Computed values

With HSE06 ΔSCF on r²SCAN+rVV10 geometries, we obtain for a surface Zr atom (bonded to 7 O, and to S of the adsorbate; 1.5 Å below the adsorbate-free surface's top heavy atom) beside reacted MeSH (split into CH3S (on Zr) and H (on O)) on clean m-ZrO2(-111) (coverage 0.75 per nm²) (remark: its lab check passed, but had no case like this; its calibration, in a metal, may not carry over; other products may be lower; less sure for a transition metal in a compound) a Zr 3d5/2 binding energy (referenced to the vacuum level of the adsorbate-free surface, calibrated to one measured line) of 186.79 eV.
Calculations on a Zr atom (in C9H17N2Zr; bonded to 2 N and 5 C, and to 2 O of the surface) of the adsorbed product of the step O-H* + ZrCp(NMe2)3 → O-Zr(C5H5)(NMe2)2* + HNMe2 on hydroxylated monoclinic HfO2(-111), with 2.3 terminal OH, 2.3 bridging OH and 2.3 H2O per nm² (coverage 0.76 per nm²) with HSE06 ΔSCF on r²SCAN+rVV10 geometries (remark: its lab check passed, but had no case like this; its calibration, in a metal, may not carry over; the product may have lower forms; less sure for a transition metal in a compound) yield a Zr 3d5/2 binding energy (referenced to the vacuum level of the adsorbate-free surface, calibrated to one measured line) of 185.44 eV.
With PBEsol ΔSCF on r²SCAN+rVV10 geometries, we obtain for a Zr atom (in C9H17N2Zr; bonded to 2 N and 5 C, and to 2 Si and Ti of the surface) of reacted ZrCp(NMe2)3 (split into C9H17N2Zr (on Si and Ti) and C2H6N (on Ti)) on clean C54-TiSi2(001) (coverage 0.64 per nm²) (remark: its lab check passed, but had no case like this; the thin slab distorts; the surface is metastable, as it has a lower form; its calibration, in a metal, may not carry over; other products may be lower; less sure for a transition metal in a compound) a Zr 3d5/2 core-level binding energy (CLBE, Fermi-level reference, aligned to one measured peak) of 179.93 eV.